Simulation summary

Task: estimate the r2SCAN+rVV10 result for monoclinic K2 S4 Te1 in C2/m, no. 12.
Answer: per-atom electron population of the occupied S(3p) states 4.5 and mean energy of the filled sulfur 3p states measured from the valence band edge -3.01 eV

Q: What does r2SCAN give for orthorhombic In1 Mg1 S4 Y1 in Imma, no. 74?
A: The per-atom electron population of the occupied Y(4d) states is 1.7, the per-atom electron population of the occupied In(5s) states is 0.9, the mean energy of the filled indium 5s states measured from the valence band edge is -6.24 eV, the per-atom electron population of the occupied In(5p) states is 1.4, the per-atom electron population of the occupied S(3p) states is 4.9 and the mean energy of the filled sulfur 3p states measured from the valence band edge is -1.77 eV.

Task: estimate the r2SCAN+rVV10 result for trigonal Ce1 Cl2 Ge1 Nd1 in P3m1, no. 156.
Answer: per-atom electron population of the occupied Ge(4s) states 1.4, mean energy of the filled germanium 4s states measured from the valence band edge -7.49 eV, per-atom electron population of the occupied Ge(4p) states 3.2, mean energy of the filled germanium 4p states measured from the valence band edge -1.15 eV, per-atom electron population of the occupied Cl(3p) states 5.4 and mean energy of the filled chlorine 3p states measured from the valence band edge -5.12 eV

Q: What does r2SCAN give for tetragonal WO₃ (tungsten trioxide) in P4̄2₁m, no. 113?
A: The per-atom electron population of the occupied W(5d) states is 3.0, the mean energy of the filled tungsten 5d states measured from the valence band edge is -4.33 eV, the per-atom electron population of the occupied O(2p) states is 4.8 and the mean energy of the filled oxygen 2p states measured from the valence band edge is -2.67 eV.

Task: estimate the r2SCAN result for cubic Cd3 Cs4 F12 Rb1 in Im3̄m, no. 229.
Answer: per-atom electron population of the occupied F(2p) states 5.8 and F 2p-band center vs. E_F (occupied states) -1.59 eV

Task: estimate the r2SCAN result for Ba3LaY2Cu6O14 in Fmm2.
Answer: per-atom electron population of the occupied Ba(5p) states 5.9, Ba 5p-band center vs. E_F (occupied states) -11.40 eV, per-atom electron population of the occupied La(5d) states 1.2, La 5d-band center vs. E_F (occupied states) -3.36 eV, per-atom electron population of the occupied La(4f) states 0.2 and La 4f-band center vs. E_F (occupied states) -2.46 eV

Q: What does r2SCAN give for orthorhombic Ge1 Mo1 Zr1 in Pnma, no. 62?
A: The per-atom electron population of the occupied Ge(4p) states is 3.0 and the Ge 4p-band center vs. E_F (occupied states) is -3.60 eV.

Q: What does r2SCAN give for tetragonal Cr2 Ga1 Ni9 in P4/mmm, no. 123?
A: The per-atom electron population of the occupied Cr(3d) states is 5.1, the Cr 3d-band center vs. E_F (occupied states) is -2.47 eV, the per-atom electron population of the occupied Ni(3d) states is 8.8, the Ni 3d-band center vs. E_F (occupied states) is -2.10 eV, the per-atom electron population of the occupied Ga(4s) states is 1.3 and the Ga 4s-band center vs. E_F (occupied states) is -7.59 eV.

Q: What does r2SCAN+U give for Ba2FeWO6 in R-3m?
A: The per-atom electron population of the occupied O(2p) states is 5.1 and the mean energy of the filled oxygen 2p states measured from the valence band edge is -3.67 eV.

Task: estimate the r2SCAN+rVV10 result for Rb2TeS in Pnma.
Answer: per-atom electron population of the occupied S(3p) states 5.0 and mean energy of the filled sulfur 3p states measured from the valence band edge -1.83 eV

Q: What does r2SCAN give for monoclinic Cu1 Te4 V2 in Pm, no. 6?
A: The per-atom electron population of the occupied Te(5p) states is 4.5 and the Te 5p-band center vs. E_F (occupied states) is -2.75 eV.

Q: What does r2SCAN give for Ti3Te in I-4?
A: The per-atom electron population of the occupied Ti(3d) states is 3.1, the Ti 3d-band center vs. E_F (occupied states) is -1.31 eV, the per-atom electron population of the occupied Te(5s) states is 1.6, the Te 5s-band center vs. E_F (occupied states) is -13.32 eV, the per-atom electron population of the occupied Te(5p) states is 4.3 and the Te 5p-band center vs. E_F (occupied states) is -5.27 eV.

Q: What does r2SCAN give for tetragonal Rh2 Sn1 Y1 in P4/mmm, no. 123?
A: The per-atom electron population of the occupied Y(4d) states is 2.1, the Y 4d-band center vs. E_F (occupied states) is -3.41 eV, the per-atom electron population of the occupied Rh(4d) states is 8.4, the Rh 4d-band center vs. E_F (occupied states) is -2.83 eV, the per-atom electron population of the occupied Sn(5s) states is 1.3 and the Sn 5s-band center vs. E_F (occupied states) is -8.51 eV.

Task: estimate the r2SCAN+rVV10 result for trigonal Br4 Cl3 Se1 Ta3 in P3m1, no. 156.
Answer: per-atom electron population of the occupied Ta(5d) states 3.7, mean energy of the filled tantalum 5d states measured from the valence band edge -2.72 eV, per-atom electron population of the occupied Se(4p) states 4.3, mean energy of the filled selenium 4p states measured from the valence band edge -3.01 eV, per-atom electron population of the occupied Br(4p) states 5.3 and mean energy of the filled bromine 4p states measured from the valence band edge -3.64 eV

Q: What does r2SCAN+U give for monoclinic Ba2 Na1 Ni3 O6 in C2/m, no. 12?
A: The per-atom electron population of the occupied Ba(5p) states is 5.9, the mean energy of the filled barium 5p states measured from the valence band edge is -11.40 eV, the per-atom electron population of the occupied Ni(3d) states is 8.3, the mean energy of the filled nickel 3d states measured from the valence band edge is -2.50 eV, the per-atom electron population of the occupied O(2p) states is 5.1 and the mean energy of the filled oxygen 2p states measured from the valence band edge is -2.95 eV.

Q: What does r2SCAN+U give for tetragonal Cu1 Mg30 Mn1 O32 in P4/mmm, no. 123?
A: The per-atom electron population of the occupied Cu(3d) states is 9.3, the mean energy of the filled copper 3d states measured from the valence band edge is -2.67 eV, the per-atom electron population of the occupied Mn(3d) states is 5.2, the mean energy of the filled manganese 3d states measured from the valence band edge is -2.55 eV, the per-atom electron population of the occupied O(2p) states is 5.5 and the mean energy of the filled oxygen 2p states measured from the valence band edge is -3.65 eV.

Task: estimate the r2SCAN result for tetragonal Au2 In1 Sr5 in I4/mcm, no. 140.
Answer: per-atom electron population of the occupied Au(5d) states 9.9, Au 5d-band center vs. E_F (occupied states) -4.82 eV, per-atom electron population of the occupied In(5s) states 1.7, In 5s-band center vs. E_F (occupied states) -5.20 eV, per-atom electron population of the occupied In(5p) states 3.5 and In 5p-band center vs. E_F (occupied states) -1.06 eV

Task: estimate the r2SCAN result for cubic rubidium hexafluorotitanate.
Answer: per-atom electron population of the occupied Rb(4p) states 6.0, mean energy of the filled rubidium 4p states measured from the valence band edge -6.30 eV, per-atom electron population of the occupied Ti(3d) states 1.8, mean energy of the filled titanium 3d states measured from the valence band edge -2.21 eV, per-atom electron population of the occupied F(2p) states 5.6 and mean energy of the filled fluorine 2p states measured from the valence band edge -1.06 eV

Q: What does r2SCAN give for monoclinic Al2 Ga4 Sr3 in C2/m, no. 12?
A: The per-atom electron population of the occupied Ga(4s) states is 1.2, the Ga 4s-band center vs. E_F (occupied states) is -6.43 eV, the per-atom electron population of the occupied Ga(4p) states is 2.6, the Ga 4p-band center vs. E_F (occupied states) is -2.17 eV, the per-atom electron population of the occupied Al(3p) states is 2.3 and the Al 3p-band center vs. E_F (occupied states) is -2.76 eV.

Q: What does r2SCAN give for tetragonal Ge2 Ni2 Tm1 in I4/mmm, no. 139?
A: The per-atom electron population of the occupied Ge(4p) states is 3.1 and the Ge 4p-band center vs. E_F (occupied states) is -3.77 eV.

Q: What does r2SCAN give for trigonal Au1 C1 N1 Ti3 in P3̄m1, no. 164?
A: The per-atom electron population of the occupied N(2p) states is 4.2 and the N 2p-band center vs. E_F (occupied states) is -5.69 eV.

Q: What does r2SCAN give for tetragonal Cr3 P1 in I4̄, no. 82?
A: The per-atom electron population of the occupied Cr(3d) states is 5.1, the Cr 3d-band center vs. E_F (occupied states) is -2.25 eV, the per-atom electron population of the occupied P(3p) states is 3.8 and the P 3p-band center vs. E_F (occupied states) is -5.20 eV.

Task: estimate the r2SCAN result for Ag3Zn2Ga4 in P3m1.
Answer: per-atom electron population of the occupied Ag(4d) states 9.8, Ag 4d-band center vs. E_F (occupied states) -5.43 eV, per-atom electron population of the occupied Zn(3d) states 10, Zn 3d-band center vs. E_F (occupied states) -7.68 eV, per-atom electron population of the occupied Ga(4s) states 1.3 and Ga 4s-band center vs. E_F (occupied states) -5.84 eV

Q: What does r2SCAN give for monoclinic Al3 Ga1 Ni6 in P2₁/m, no. 11?
A: The per-atom electron population of the occupied Al(3p) states is 2.4 and the Al 3p-band center vs. E_F (occupied states) is -4.51 eV.